DFT results

r2SCAN-D4//PBE0-D3(BJ) run on gas-phase reaction MnCp(CO)2(PH3) → MnCp(CO)2 + PH3 (remark: this method missed its lab check; a ground state's spin is unsure) finished: bond dissociation enthalpy at 298 K = 170.1 kJ mol⁻¹
optB86b-vdW on r2SCAN geometries run on CuAl2 [I4/mcm, #140], Rh at the Cu position (remark: not checked against measurements) finished: heat of solution of rhodium (references: bulk Rh and bulk Cu) = -1.54 eV
optB88-vdW//rev-vdW-DF2 run on adsorbed CHCCH on Mo(321) (remark: the same calculation in rev-vdW-DF2 missed its lab check) finished: reaction energy of formation from gaseous CH4 and gaseous H2 = 2.15 eV
DFT-LDA run on rock-salt MgO with 2 Be for Mg in 16 formula units, one quasi-random cell, (111) film at -1% biaxial strain, space group P1, pseudocubic axes a ≤ b ≤ c, single domain at 0 K and fixed strain (remark: the same calculation in r2SCAN+rVV10 missed its lab check; r2SCAN+rVV10 misses the rise in permittivity seen in real (Be,Mg)O films) finished: isotropic average of the static dielectric tensor = 9.79, out-of-plane static dielectric constant = 9.47, static dielectric constant along a = 9.50, static κ along the b axis = 9.56, static permittivity ε_c = 10.3
HSE06-D3(BJ) on r2SCAN+rVV10 geometries run on bilayer of WSSe (S-W-Se from the bottom) in AbA AbA stacking, atomic planes listed from the bottom, A/B/C for anions and a/b/c for cations (remark: not checked against measurements; sensitive to the layer spacing, which this method didn't relax) finished: energy difference ΔE with respect to the AbA BcB stacking order = 135.07 meV per unit cell
r2SCAN ΔSCF on HSE06 geometries run on SiO2/GaN structure with polar interfaces, N atom (bonded to 4 Ga at 1.89 to 2.17 Å; 1.9 Å from the defect's centre; 1.2 Å into the GaN from the interface at the Ga face (0001) of GaN) at a Ga dangling bond (backed by three N) (charge +1; 1.1 Å into the GaN from the interface at the Ga face (0001) of GaN) in a stack (remark: atoms' shifts narrowly missed their lab check; one small model of the interface) finished: ΔE_B(N 1s) relative to the same atom in the defect-free system = 0.91 eV
TASK on r2SCAN+rVV10 geometries run on short-circuited metal-insulator-metal stack (metal: Rh(111), insulator: wurtzite Al0.67Sc0.33N(0001)), single-domain ordered-alloy slab with 8 cation planes, minority cations forming zigzag chains, fcc rhodium strained to fit the slab, atomically abrupt interfaces (remark: the same calculation in HSE06 missed its lab check) finished: electron barrier Φ_e at the interface with negative bound polarization charge = 2.21 eV, electron Schottky barrier height with polarization pointing toward the interface = 2.28 eV, E_F − E_V at the interface that the polarisation points away from = 1.73 eV, hole injection barrier at the electrode to which the polarization points = 1.66 eV
HSE06 hybrid DFT run on Ge DB backed by three Ge atoms near the Ge(001)/Al2O3 interface, 0.7 Å into the Ge from interface 1, the upper (001) face of Ge against Al2O3, total charge +1, reaction: Ge-H → bare Ge + H in a nearby bond (remark: one path at one site in one model; the bonds that change differ from those named; an end point may not be fully relaxed; more than one step, with one saddle converged; not checked against measurements) finished: back-reaction barrier, E_b,rev = 0.11 eV
r2SCAN+rVV10 run on SiPh(OMe)3 adsorbed on bare TiN(100), molecular adsorbate, areal density 0.56 nm⁻² finished: total Bader charge summed over the adsorbate atoms, net of nuclear charge = -1.11 e, ΔΦ = -0.23 eV
HSE06 on r2SCAN+rVV10 geometries run on Al-doped 180° (010) domain wall (Al on the Hf site) in the polar orthorhombic Pca2_1 phase of HfO2, opposite tetragonal-mode signs in the two domains, no polar-layer offset (locally Pbca), q = -1, defect at nonpolar parent coordinates (0, 0, 0), 53 Å² of DW per defect, DW motion with O crossing the cation plane (remark: not checked against measurements; uncorrected for its images' field, which can attract the wall) finished: migration barrier for the domain-wall step through the defect, easier direction = 0.755 eV, energy barrier for the DW to step through the point defect, hard direction of motion = 1.014 eV, highest overall energy barrier for domain-wall motion past the defect in the easier direction = 1.207 eV, overall energy barrier for the domain wall to pass the defect, harder direction = 1.212 eV
B3LYP-D4/C-PCM with no outer waters run on [MoOF2(OH)(H2O)2] species in an aqueous medium, distorted octahedron, spin multiplicity 2 (remark: a structure keeps a stray imaginary mode) finished: length of the shortest Mo–F bond = 1.927 Å, largest molybdenum–fluorine bond distance = 1.963 Å, Mo–oxo bond length = 1.676 Å, Mo–OH bond length = 1.941 Å, shortest Mo–O_w bond distance = 2.151 Å, maximum Mo–O(water) bond length = 2.391 Å
r2SCAN+rVV10 run on m-Hf0.5Zr0.5O2 (111) slab in vacuum (P21/c, 5 cation layers), alternating Hf/Zr layers, NH substituted for O at 4 site(s) per 49 Å² cell on each side (remark: not checked against measurements; sensitive to the arrangement of H) finished: average net cation charge from Bader analysis in cation layer 1, counted from the termination with the higher vacuum level = 2.54 e, average net cation charge from Bader analysis in cation layer 2, counted from the termination with the higher vacuum level = 2.65 e, average net cation charge from Bader analysis in cation layer 3, counted from the termination with the higher vacuum level = 2.66 e, average net cation charge from Bader analysis in cation layer 4, counted from the termination with the higher vacuum level = 2.66 e, average net cation charge from Bader analysis in cation layer 5, counted from the termination with the higher vacuum level = 2.54 e
HSE06-D3(BJ)//r2SCAN+rVV10 with a CCSD(T) cluster correction run on (2×1)-reconstructed Si(100) carrying one F on every dimer atom, etch step (*Ge)(*Si)SiF2 + F(g) → (*Si)SiF3 + *Ge• (F• breaking the Si-Ge back bond, from the Si side; once the site has reacted with 1 F2; Ge in place of one of the site's Si neighbours), surface unit cell of 1.18 nm² (remark: not checked against measurements; the path was followed in a higher electronic state) finished: reaction energy from the separated reactants to the product = -4.10 eV
r2SCAN meta-GGA run on beta-Si3N4, Ir at the Si position, total magnetization (μB): 0 for q = +1, 1 for q = 0 finished: generalized coordinate change ΔQ, charge states +1/0 = 1.75 amu^½ Å, maximum atomic displacement between charge states +1 and 0 = 0.12 Å
r2SCAN meta-GGA run on Ta at the Ru(0001)/β-Si3N4(0001) coincidence interface, lowest-energy site, one solute atom per 1.58 nm², 25:3 surface unit cell match, twist angle 30°, Si3N4 strain 2.6% and 2.6% (remark: an idealized interface, with no sites tried inside the Si3N4) finished: d_min(Ta-N) at the Ta solute = 2.04 Å, d_min(Ta-Ru) at the Ta solute = 2.67 Å, q_Bader of the Ta solute = 1.59 e, local magnetic moment of the Ta solute from Hirshfeld analysis = 0.00 μ_B, Voronoi volume of the Ta solute = 15.0 Å^3
ωB97M-V/SMD//B3LYP-D4 with 12 explicit outer waters run on [CoCl5(H2O)]²⁻ dianion in the aqueous phase, six-coordinate octahedral, total spin 0 (remark: a species may have a lower form; a closed shell was kept, though an open one is lower) finished: total charge on the outer waters from IAO population analysis = -0.28 e